## L10 NiPt [P4/mmm]
MEAM (force field) results
remark: doubtful: the cell and its end members may not have kept one structure
energy of mixing from Ni and Pt in the Fm-3m structure: -156.2 meV/atom

## L12 NiPt₃
LAK results
remark: not the ground state; doubtful: it includes the strain energy of another functional's geometry
energy of mixing from Ni and Pt in the Fm-3m structure: -122.7 meV/atom